1. anatase titanium dioxide, Si_O, with the pure elements as reservoirs: r2SCAN with HSE06 band edges (remark: an unsure finite-size correction; not checked against measurements) formation energy with Fermi level in mid gap -5.23 eV, most stable charge with Fermi level in mid gap 6 e
2. B2H6 on a hydroxylated hexagonal La2O3(0001) slab with 10.0 surface OH per nm², coverage 0.83 per nm², reacted: 1 of its B on 1 O, 1 of its H on 1 La, rearranged, and in the adsorbate 1 B-H bond opened, and in the surface 1 O-H bond opened and 1 O-H bond formed: ωB97M-V//r2SCAN+rVV10 (remark: not checked against measurements; one of several forms of this termination; the surface is metastable, as it has a lower form; other products may be lower) reactive adsorption energy from the gas (negative if exothermic) -1.67 eV
3. clean (0001)-oriented α-Al2O3 surface, C atom (bonded to 3 C and Pt) of intact adsorbed Pt(MeCp)Me3, coverage 0.73 per nm²: r2SCAN on r2SCAN+rVV10 geometries Bader charge of C (ground state) -0.13 e, Bader charge of C (with the core hole, counting its charge) -1.18 e, adsorbate's gain of Bader electrons with the core hole (which overstates the charge transfer) 0.09
4. interstitial O2 in amorphous In-Zn-O (In:Zn = 1:1), at a site beside a void where it rests at charge 0 as a triplet O2 molecule, with O bonded to In at 2.60 Å, and O bonded to Zn at 2.29 Å, Zn at 2.40 Å: HSE (remark: a learned potential made the glass; not checked against measurements, and a related check on crystals missed; one site in one model) transition level below conduction band (0/-2) 0.46 eV
5. gaseous TiCl3⁺, singlet, cation of: titanium trichloride: ωB97X-D3(BJ) harmonic wavenumber (mode 1 of 6 in ascending order) 102 cm-1, harmonic wavenumber (mode 2 of 6 in ascending order) 134 cm-1, harmonic wavenumber (mode 3 of 6 in ascending order) 135 cm-1, harmonic wavenumber (mode 4 of 6 in ascending order) 488 cm-1, harmonic wavenumber (mode 5 of 6 in ascending order) 593 cm-1, harmonic wavenumber (mode 6 of 6 in ascending order) 593 cm-1
6. Rh substituted at the Mo position in non-crystalline MoN, mean over sites: PBEsol on r2SCAN geometries (remark: not checked against measurements; a learned potential made the glass) substitution energy (against bulk Rh and bulk Mo) 1.58 eV
7. gaseous Ru(allyl)2(CO), name: bis(allyl)(carbonyl)ruthenium: ωB97X-D3(BJ) zero-point energy 4.119 eV
8. solid Ga(py)Br3, molecular crystal, space group P21/c, 4 formula units per primitive cell: r2SCAN+rVV10//rev-vdW-DF2 (remark: the same calculation in rev-vdW-DF2 missed its lab check on differences between like compounds) static sublimation energy (no vibrations) 116.7 kJ/mol, sublimation enthalpy at 298 K (estimated as the static energy minus 2RT) 111.8 kJ/mol
9. gaseous CH3CH2CH2CH2PO2OH: ωB97M-V//ωB97X-D3(BJ) (remark: not checked against measurements) adiabatic ionization energy (the cation is rearranged) 7.35 eV
10. RuF4 adsorbed on Ru/Si-terminated CsCl-type RuSi(110): detailed balance with unit sticking on rev-vdW-DF2 (remark: this method missed its lab check on binding energies) log10 of the desorption rate constant in s⁻¹ (200 °C) -20.2, log10 of the desorption rate constant in s⁻¹ (300 °C) -13.4, log10 of the desorption rate constant in s⁻¹ (400 °C) -8.6
11. amorphous In-Zn oxide (In:Zn = 1:5), O atom (bonded to 1 In and 3 Zn at 1.98 to 2.22 Å), defect-free, quenched sample 1: HSE06 on r2SCAN geometries (remark: such values missed their lab check; a learned potential made the glass) quadrupole coupling C_Q of ¹⁷O 2.08 MHz
12. defect complex V_O + 2 H near the heterointerface of an amorphous Al2O3 film on amorphous InGaZnO4, 1.2 Å into the amorphous Al2O3 from interface 1: HISS (remark: one site in one model; a metastable level in HSE06; the passivant doesn't stay bonded at the defect; includes a wider rearrangement of the stack; its depth differs with its charge; the same calculation in HSE06 missed its lab check) transition level above valence band of amorphous InGaZnO4 (+3/+2) 2.34 eV
13. alpha-cristobalite SiO2 (101) surface, single silanol coverage 4.9 /nm², reaction O-AlCl2* + H2O + H2O → O-AlCl(OH)* + HCl + H2O (co-reactant's ligand exchange; following O-H* + AlCl3 → O-AlCl2* + HCl; the grafted Al is bonded to one O and one OH of the surface), 1.63 nm² cell: HSE06-D3(BJ)//r2SCAN+rVV10 (remark: not checked against measurements) co-adsorption energy of both molecules before reaction (negative if bound) -1.63 eV, reaction energy (from the separated reactants to the separated products) 0.19 eV, reaction energy (from the separated reactants to the adsorbed products, before desorption) -0.63 eV, desorption energy of both gaseous products 0.82 eV
14. low-density amorphous structure of InGaZnO4 at 5.53 grams per cubic centimetre, O atom (bonded to 1 In and 1 Ga; 3.59 Å from the defect) at interstitial H (charge -1; as H on metal; nearest metals Zn at 1.7 Å, In at 1.9 Å, Zn at 3.0 Å, Ga at 3.3 Å and Ga at 3.5 Å): r²SCAN (remark: not checked against measurements; a learned potential made the glass; usually not the lowest form at this charge; without the cell's charged background, about 0.2 eV higher per unit of positive charge; with the core hole its sign may differ) initial-state O 1s binding-energy shift (relative to its element's mean in the defect-free film) -1.18 eV, initial-state O 1s binding-energy shift (relative to the same atom without the defect) -0.10 eV
15. one Ni atom on free-standing monolayer 1H-MoS2 with one Mo vacancy, at the transition state for passing through: r2SCAN+rVV10 deformation energy of the sheet 0.33 eV
16. bare Mo(110), Ga atom (in C2H6Ga; bonded to 2 C, and to 4 Mo of the surface) of the adsorbed product of the step GaMe3 → GaMe2* + Me*, coverage 0.89 per nm²: r2SCAN on r2SCAN+rVV10 geometries (remark: the product may have lower forms) Bader charge of Ga (ground state) 0.49 e, Bader charge of Ga (with the core hole, counting its charge) 0.39 e, adsorbate's gain of Bader electrons with the core hole (which overstates the charge transfer) 1.03
17. rutile TiO2 with 1 Al for Ti and 1 interstitial H in 8 formula units, lowest arrangement found, (110) film clamped to the lattice of IrO2, space group P1: r2SCAN+rVV10 (remark: not checked against measurements) computed band gap 2.6 eV
18. aqueous [Ta(H3SiO4)2(OH)3(H2O)], distorted octahedral, singlet, ligand bound by 2 O, protonated at O ×6; ligand, in any protonation state: silicate: ωB97M-V/SMD//B3LYP-D4 with no outer waters HOMO energy -11.132 eV, LUMO energy (may be a diffuse state) 0.487 eV, continuum solvation energy -192.5 kJ/mol, dipole moment 13.31 D
19. gas-phase dissociative ionization e⁻ + Ti(OtBu)3 → Ti(OtBu)2⁺ + OtBu + 2 e⁻: r2SCAN-D4//ωB97X-D3(BJ) (remark: not checked against measurements) thermochemical threshold energy at 0 K 10.68 eV
20. LaZnGa in P6_3/mmc, r2SCAN structure: r2SCAN + Boltzmann transport with a constant mean free path (remark: this method missed its lab check; the mean Hall coefficient's sign depends on the scattering that is assumed; the bands' parts of the mean Hall coefficient nearly cancel, so unequal scattering could change even its sign) ordinary weak-field Hall coefficient at 295 K (negative if electron-like) (field along a) -0.308 ×10⁻¹⁰ m³/C, ordinary weak-field Hall coefficient at 295 K (negative if electron-like) (field along c) -1.39 ×10⁻¹⁰ m³/C, ordinary weak-field Hall coefficient at 295 K (negative if electron-like) (averaged over directions) -0.668 ×10⁻¹⁰ m³/C
21. In-Ga-Zn oxide (amorphous, 1:1:4 metal atomic ratio), Zn atom (bonded to 4 O; 3.23 Å from the defect) at an O vacancy holding two H (charge 0; as two H on metals; the missing O was bonded to 2 Ga and 1 Zn; nearest metals Zn at 1.9 Å, Ga at 1.9 Å, Ga at 2.1 Å, Ga at 3.0 Å and Ga at 3.1 Å): LAK on r2SCAN geometries (remark: such values missed their lab check; a learned potential made the glass; includes a lasting rearrangement of the glass) quadrupole coupling C_Q of ⁶⁷Zn 26.8 MHz
22. isolated neutral Br–Xe diatomic system, lowest electronic state found, classical scattering by the repulsive part of the potential, by centre-of-mass energy: scalar-relativistic ωB97M-V (remark: not checked against measurements) momentum-transfer cross section (at 100 eV) 5.61 Å², momentum-transfer cross section (at 300 eV) 3.40 Å², momentum-transfer cross section (at 1000 eV) 1.83 Å², momentum-transfer cross section (at 3000 eV) 0.953 Å²
23. 4H-silicon carbide, Va_Si-O_C, 4H polytype, charge 0, spin 1, on the hexagonal site of C and the quasi-cubic site of Si, about Cs symmetry, nucleus: Si with 4 C at 1.82 to 1.90 Å, 1.82 Å from the atom with the most spin, mean of 2 alike, the higher in isotropic coupling's size of 2 such: HSE (remark: the isotropic part lacks core polarization) principal ²⁹Si hyperfine value (smallest in size) 14.3 MHz, principal ²⁹Si hyperfine value (middle in size) 14.4 MHz, principal ²⁹Si hyperfine value (largest in size) 14.7 MHz
24. interstitial Au in a-Si:H with 10 at.% H, charge +1, Fermi level at mid-gap, mean over cells' lowest sites: HSE06 on r2SCAN geometries (remark: not checked against measurements; a learned potential made the glass; the glass settled further in some cells) solution energy (against a free Au atom) -3.01 eV
25. decomposition of surface-bound CHNH to surface-bound HCN and hydrogen adatom on Ru(10-15): optB88-vdW//rev-vdW-DF2 (remark: not checked against measurements) reaction energy (each species adsorbed separately) -0.41 eV
26. interstitial H at the metastable form of the coincidence interface of IrAl(110) with O-terminated α-quartz SiO2(0001), one solute atom per 1.27 nm², matched at 10:6 surface cells, rotated by 0°, SiO2 strained by 1.4% and -0.6%: r²SCAN (remark: not checked against measurements; an idealized interface, with no sites tried inside the SiO2; the partner has distorted; the clean interface may be only metastable; the host has moments that may be an artifact; the conductor would break within itself first; the fracture surfaces are metastable; the bare oxygen-rich face may have a lower form) free-surface segregation energy from an interstitial site in bulk IrAl (negative if bound) (solute on the IrAl fracture surface) -2.44 eV
27. In-Ga-Zn oxide (amorphous, 2:2:1 metal atomic ratio), O atom (bonded to 2 In and 1 Ga at 1.83 to 2.12 Å), defect-free, quenched sample 4: HSE06 on r2SCAN geometries (remark: such values missed their lab check; a learned potential made the glass) quadrupole coupling C_Q of ¹⁷O 6.29 MHz
28. Ti replacing Si at the (112)[1-10] STGB in C11b MoSi2, most stable site, one solute atom per 0.82 nm²: r²SCAN shortest Ti-Si distance from the solute 2.55 Å, shortest Ti-Mo distance from the solute 2.70 Å, Bader charge of the Ti solute 1.34 e, Voronoi volume of the Ti solute 17.1 Å³
29. B2H6 adsorbed on fluorinated wurtzite ZnO(10-10), with 11.9 F per nm², coverage 0.75 per nm², reacted: 1 of its B on 1 O, 1 of its H on 1 Zn, rearranged, and in the adsorbate 1 B-H bond opened, and in the surface 1 Zn-O bond opened and 1 Zn-O bond formed: HSE06-D3//r2SCAN+rVV10 (remark: not checked against measurements; the surface is metastable, as it has a lower form; other products may be lower) reactive adsorption energy from the gas (negative if exothermic) -0.37 eV
30. AlN(0001) with OH (θ = 3/4) and H2O (θ = 1/4) coadsorbed on separate top-layer Al atoms, surface O atom (bonded to H and Al; accepting an H bond from O, donating an H bond to Cl; level with the adsorbate-free surface's top heavy atom) beside intact adsorbed HfCl4, coverage 1.00 per nm²: r2SCAN ΔSCF on r2SCAN+rVV10 geometries (remark: its lab check passed, but had no case like this; the slab has an unscreened polarization field; the surface is metastable, as it has a lower form; the slab's own field lowers the top's lines by roughly 0.55 eV against the substrate's; at best metastable, as a reacted form is lower; a bond of the surface opens) core-level O 1s binding energy (from the vacuum level of the adsorbate-free surface, calibrated to one measured line) 536.18 eV
31. clean (111) surface of copper, inhibitor layer of butyltrihydroxysilane (bound by Si(nBu)(OH)3 → SiC4H11O3* + ½ H2), 1.48 nm² cell: r2SCAN+rVV10 (remark: this method missed its lab check on layers' densities and losses) reaction energy per added molecule (from 0 to 0.7 per nm²) -1.20 eV, reaction energy per added molecule (from 0.7 to 1.3 per nm²) -1.46 eV, reaction energy per added molecule (from 1.3 to 2 per nm²) -1.63 eV, reaction energy per added molecule (from 2 to 2.7 per nm²) -1.28 eV, reaction energy per added molecule (from 2.7 to 3.4 per nm²) -1.64 eV, reaction energy per added molecule (from 3.4 to 4 per nm²) -1.44 eV
32. the reaction Al(Me-amd)(C2H5)* → Al(Me-amd)* + C2H5* on Al/Co-terminated CoAl(110), Me-amd: N,N'-dimethylacetamidinate: harmonic transition-state theory on rev-vdW-DF2 (remark: this method missed its lab check on barriers) log10 of the forward rate constant in s⁻¹ (200 °C) 11.0, log10 of the forward rate constant in s⁻¹ (300 °C) 11.4, log10 of the forward rate constant in s⁻¹ (400 °C) 11.8, log10 of the backward rate constant in s⁻¹ (300 °C, per site at unit coverages) 8.1